Calculated properties

| compound | space group | case | method | remark | result |
|---|---|---|---|---|---|
| GaP | F-43m | Mn on Ga's site at the coherent twin boundary on (111), a rotation twin, charge -1 | PBEsol on r2SCAN geometries | not checked against measurements | dopant segregation energy at the site closest to the fault plane, taken from the side of the polar fault with the lower dopant energy, negative values meaning segregation is favored -0.014 eV |
| gallium nitride | - | substitutional Ti impurity at the Ga site, charge +1, no free-carrier scattering, 1e20 defects/cm³, averaged over directions | HSE06 (partly with r2SCAN force constants) + T-matrix and Boltzmann transport | the same calculation in r2SCAN missed its lab check on dopants that give free carriers; the defect's scattering is probably a little low; from a small supercell, whose images affect the defect strongly | lattice thermal conductivity at room temperature with defect scattering from force-constant changes only 200 W/(m·K) |